DFT results

At the DFT-PBE level, Zr₇HfC₃N₅ (Cm, #8) (remark: doubtful: it includes the strain energy of another functional's geometry) shows a ΔE_mix vs. C2/m HfZr₇N₈ and C2/m HfZr₇C₈ of -42.34 meV atom⁻¹.